With r2SCAN molecular dynamics, we obtain for the recoil ejection of H from the surface of amorphous SiO2 with 2.1 OSiMe3 and 2.1 OH per nm² (PKA: outermost H with 1 H–C bond to the surface, E_PKA = 4.964 eV, direction: outward normal, cell: 1.45 nm², temperature: 0 K, one trajectory) (remark: a learned potential made the glass) a greatest force pulling the H back of 4.42 eV/Å, a rise of the H at the greatest force of 0.53 Å, an angle of its flight from the normal (as the H comes clear) of 60 degrees, a kinetic energy of its lateral motion (as the H comes clear) of 0.07 eV, a kinetic energy of the slab (as the H comes clear) of 0.28 eV and a largest displacement in the slab (as the H comes clear) of 1.63 Å.